DFT results

Crystal & Space group & Case & Theory & Remark & E$_{vac}$ − E$_{VBM}$ [eV] \\
\hline
MgGaF$_{5}$ & C222$_{1}$ & (0 0 1) surface, half a plane of F termination above F, from the bulk band edges & hybrid DFT (HSE06) & - & 12.01 \\
RhAsO$_{4}$ & I4$_{1}$md & (1 0 1) surface, half a plane of As termination above O, from the bulk band edges & DFT (r2SCAN) & - & 6.40 \\
LaY$_{7}$O$_{12}$ & I2$_{1}$2$_{1}$2$_{1}$ & (1 1 1) surface, 2 O termination above 4 O, 2 O and 4 O, from the bulk band edges & DFT (r2SCAN) & - & 5.89 \\
IrSbP & P2$_{1}$/c & (0 1 0) surface, P termination above Sb, from the bulk band edges & hybrid DFT (HSE06) & - & 5.64 \\
CaZnSbF & P4/nmm & (1 0 1) surface, Ca termination above ZnF, from the bulk band edges & DFT (r2SCAN) & - & 3.06 \\
Cu2CdSiS4 & I-42m & (001) surface, ending in half a plane of Cu over 2 S, from the bulk band edges & hybrid DFT (HSE06) & - & 5.63 \\
EuDyCuS$_{3}$ & Pnma & (0 0 1) surface, half a plane of Eu termination above S, from the bulk band edges & hybrid DFT (HSE06) & 4f levels left out & 3.43 \\
Ti$_{2}$FeNiSb$_{2}$ & R3m & (10$\bar{1}$1) surface, Fe termination above Ti, from the bulk band edges & hybrid DFT (HSE06) & - & 4.01 \\
SrEr$_{2}$S$_{4}$ & Pnma & (0 0 1) surface, S termination above S and Sr, from the bulk band edges & DFT (r2SCAN) & 4f levels left out & 6.01 \\
LaCrOS$_{2}$ & Pnma & (1 0 0) surface, S termination above Cr, from the bulk band edges & DFT (r2SCAN) & - & 5.51 \\
MgZnS2 & Pna21 & (010) surface, ending in MgZnS2 over MgZnS2, pattern: 2 of 2 that end so, from the bulk band edges & hybrid DFT (HSE06) & - & 6.97 \\
ordered In$_{0.75}$Al$_{0.25}$P & P$\bar{4}$3m & (1 1 0) surface, P termination above 2 In, from the bulk band edges & DFT (r2SCAN) & - & 5.52 \\